First-principles data

| Compound | Symmetry | Theory | Result |
|---|---|---|---|
| Ti2Rh3Al | P-3m1 | DFT-r2SCAN | maximum ρλ over the transport axes 19.3 ×10⁻¹⁶ Ω m² |
| Na2NiCl2F2 | No. 12 | r²SCAN+U | me* 4.30 m0 |
| YRuGeSi | P21/m | DFT-r2SCAN | mean Y Bader volume 15.9 Å3; mean Ru Bader volume 20.6 Å3; mean Ge Bader volume 24.1 Å3; mean Si Bader volume 12.4 Å3 |
| YPtCu | Cmcm | DFT-r2SCAN | unscreened plasma energy of the conduction electrons 3.93 eV; lowest bare plasma energy over all polarisations 3.12 eV; energy of the lowest-lying plasmon 12.32 eV; localised surface plasmon Q factor (−ε1/ε2) for 633 nm light 0.23; solar absorptivity of the opaque material 40 %; visible transmittance T_vis at a film thickness of 10 nm 33 % |
| ScZrRuZn | P4mm | DFT-r2SCAN | magnitude of the Zr quadrupole coupling constant 3.80 MHz; maximum zirconium nuclear quadrupole resonance (NQR) frequency 1.14 MHz; electric field gradient Vzz at Ru 1.57 ×10²¹ V/m²; Ru quadrupolar asymmetry parameter ηQ 0.00; magnitude of the Ru quadrupole coupling constant 17.4 MHz; maximum ruthenium nuclear quadrupole resonance (NQR) frequency 5.23 MHz |
| C26H18F8N4O8 | P-1 | r²SCAN+rVV10 shifted to the HSE06 gap | direct absorption onset at α = 1 μm⁻¹ 4.41 eV; calculated absorption onset relative to the band gap 0.06 eV; direct absorption onset at α = 10 μm⁻¹ 4.62 eV; direct absorption coefficient at 589 nm 0.00 per μm; limiting efficiency of a 0.5-micrometre-thick solar cell based on the direct absorption spectrum 0.0 % |
| Cu2MgO4 | No. 63 | DFT-r2SCAN | B/G 2.13; longitudinal elastic wave velocity (vl) 7.36 km s⁻¹; vt 3.96 km s⁻¹; vm 4.42 km s⁻¹; Debye temperature θD 629 K; minimal lattice thermal conductivity (k_min) 1.9 W m⁻¹ K⁻¹ |
| C32H30N4O4 | P-1 | r²SCAN+rVV10 | energy above hull (E_hull) 224 meV per atom; E_coh 5.05 eV per atom; mass density 1.34 g/cm³ |